| crystal | symmetry | functional | depth of the other spin channel's band edge below the valence band maximum [eV] | fully spin-polarised energy range at the bottom of the conduction band [eV] |
|---|---|---|---|---|
| Li3IrF7 | Cm | r²SCAN | 0.31 | 2.67 |
| FeGaSbO6 | C2/c, #15 | r2SCAN+U | 0.06 | 1.96 |
| USnCl6 | P-31c, #163 | r2SCAN+U | 0.35 | 1.01 |
| CuCrO3 | P-1 | r2SCAN+U | 0.64 | 1.99 |
| CsTi(C2O4)2·5H2O | P21/m, #11 | r2SCAN+U+rVV10 | 1.84 | 0.14 |
| K2MoH7 | C2/c, #15 | r²SCAN | 1.71 | 1.51 |
| MnPa2Se6 | P21/c | r²SCAN | 0.24 | 0.05 |
| CuCo2FeCr8S16 | R3m | r²SCAN | 0.12 | 0.66 |
| Co2Mn3Sn(PO4)6 | P1, #1 | r2SCAN+U | 1.04 | 0.51 |
| FrRb(O2)2 | C2/m, #12 | r²SCAN | 0.56 | 3.10 |
| Al2AmTe4 | P4/nbm, #125 | r2SCAN+rVV10 | 1.41 | 0.21 |
| CsCeCr2O8 | C2/m, #12 | r2SCAN+U | 2.82 | 0.03 |